When MgZnGaAl3O8 (R3m, #160) ((0001) in-plane biaxial strain of +0.8%) is calculated with DFT (PBEsol) (remark: doubtful), the hole conductivity effective mass (directional harmonic mean) is 1.911 mₑ.
We ran PBEsol+U on SrPbTi2O6 (I4mm, #107) (remark: doubtful) and found that its hole conductivity effective mass (directional harmonic mean) is 0.899 mₑ.
We ran r²SCAN+rVV10 on demicheleite-(I) (BiSI) (Pnma) and found that its hole conductivity effective mass (directional harmonic mean) is 0.969 mₑ.
When YSc6InN8 (Cmmm) (+4.5% biaxial strain in the (001) plane, other dimensions held) is calculated with DFT (PBE), the hole conductivity effective mass (directional harmonic mean) is 0.379 mₑ, the energy difference ΔE with respect to the unstrained lattice is 63.61 meV/atom and the mean in-plane stress σ∥ (positive = tensile) is 17.07 GPa.
When Ba3ZrTi2O9 (Cmm2, #35) is calculated with DFT (PBEsol) (remark: doubtful), the hole conductivity effective mass (directional harmonic mean) is 1.174 mₑ.
We ran GLLB-SC on NaNF6 (Fm-3m, #225) (remark: doubtful) and found that its hole conductivity effective mass (directional harmonic mean) is 8.955 mₑ.
We ran DFT (PBEsol) on Cd2ZnS3 (C2) (+2% biaxial strain in the (001) plane, other dimensions held) and found that its hole conductivity effective mass (directional harmonic mean) is 0.295 mₑ and its mean in-plane stress σ∥ (positive = tensile) is 2.752 GPa.
We ran DFT (PBEsol) on ScTaO4 (Cmc21) (remark: doubtful) and found that its hole conductivity effective mass (directional harmonic mean) is 1.455 mₑ.
We ran DFT (r2SCAN) on Hf2TiVO8 (Cm) (-2.25% uniaxial strain along [001]) (remark: doubtful) and found that its hole conductivity effective mass (directional harmonic mean) is 6.491 mₑ.
We ran DFT (LDA) on chalcopyrite AgAlTe2 and found that its hole conductivity effective mass (directional harmonic mean) is 0.208 mₑ.
When ordered GaP0.75As0.25 (Amm2, #38) is calculated with DFT (PBE), the hole conductivity effective mass (directional harmonic mean) is 0.161 mₑ.
We ran DFT (PBE) on WMoS4 (Cm) (-3.6% biaxial strain in the (100) plane, other dimensions held) and found that its hole conductivity effective mass (directional harmonic mean) is 0.845 mₑ.
When ordered HfS1.5Se0.5 (Cm, #8) is calculated with vdW-DF-cx (remark: doubtful: the gap is so narrow that the bands may be inverted), the hole conductivity effective mass (directional harmonic mean) is 0.485 mₑ.
We ran DFT (PBEsol) on Al3As2Sb (P3m1, #156) and found that its hole conductivity effective mass (directional harmonic mean) is 0.227 mₑ, its modulus of rigidity (Hill average) is 35.02 GPa, its VRH-averaged elastic modulus E is 88.90 GPa, its elastic modulus C11 is 116.7 GPa and its elastic modulus C12 is 40.08 GPa.
When KLaTiO4 (P4/nmm) (+1.6% biaxial strain in the (001) plane, other dimensions held) is calculated with DFT (LDA) (remark: doubtful), the hole conductivity effective mass (directional harmonic mean) is 5.694 mₑ.
When ZnSnO2 (P4mm, #99) is calculated with r²SCAN+D3(BJ), the hole conductivity effective mass (directional harmonic mean) is 1.605 mₑ.
When a sheet of ZrSn3S8 is calculated with DFT (PBEsol), the hole conductivity effective mass (directional harmonic mean) is 0.365 mₑ.
We ran vdW-DF-cx on Mg2SiGeO6 (R3) and found that its hole conductivity effective mass (directional harmonic mean) is 2.215 mₑ.
When ZrO2 (Pnma) is calculated with revTPSS, the hole conductivity effective mass (directional harmonic mean) is 2.038 mₑ.
When ordered GaTe0.5Se0.5 (P3m1, #156) ((0001) in-plane biaxial strain of -2.4%) is calculated with PBE+D3(BJ), the hole conductivity effective mass (directional harmonic mean) is 0.288 mₑ, the energy difference ΔE with respect to the unstrained lattice is 10.11 meV/atom and the mean in-plane stress σ∥ (positive = tensile) is -2.507 GPa.
When ordered In0.8Ga0.2P (Imm2, #44) (under uniaxial strain of -3.6% in the [001] direction, other dimensions fixed) is calculated with LAK, the hole conductivity effective mass (directional harmonic mean) is 0.268 mₑ.
We ran DFT (r2SCAN) on Sr2HfTiO6 (Amm2, #38) (remark: doubtful) and found that its hole conductivity effective mass (directional harmonic mean) is 1.366 mₑ.
When NaBiTi2O6 (C2/m, #12) ((100) in-plane biaxial strain of -2%) is calculated with DFT (r2SCAN) (remark: doubtful), the hole conductivity effective mass (directional harmonic mean) is 1.994 mₑ.
We ran DFT (PBEsol) on ordered In0.5Al1.5O3 (R3, #146) (remark: doubtful) and found that its hole conductivity effective mass (directional harmonic mean) is 2.101 mₑ.
We ran DFT (r2SCAN) on BeSe (P4_2/mnm, #136) and found that its hole conductivity effective mass (directional harmonic mean) is 0.508 mₑ.
We ran DFT (PBE) on BeAu4O6 (R-3m, #166) and found that its hole conductivity effective mass (directional harmonic mean) is 1.286 mₑ.
We ran DFT (PBE) on Ga6P3As2Sb (Cm, #8) and found that its hole conductivity effective mass (directional harmonic mean) is 0.131 mₑ.
When In5AlP4As2 (Cm, #8) is calculated with DFT (PBEsol), the hole conductivity effective mass (directional harmonic mean) is 0.103 mₑ.
We ran DFT (r2SCAN) on CaCdZn2O4 (Amm2, #38) ((010) in-plane biaxial strain of +3%) and found that its hole conductivity effective mass (directional harmonic mean) is 0.709 mₑ.
When WMoSSe3 (P3m1, #156) is calculated with vdW-DF-C09, the hole conductivity effective mass (directional harmonic mean) is 0.860 mₑ.
We ran PBEsol+D3 on In4AlP4As (Cm, #8) and found that its hole conductivity effective mass (directional harmonic mean) is 0.166 mₑ.
When In5Cl9 (R-3c) (-2.4% biaxial strain in the (0001) plane) is calculated with LAK (remark: doubtful), the hole conductivity effective mass (directional harmonic mean) is 2.243 mₑ.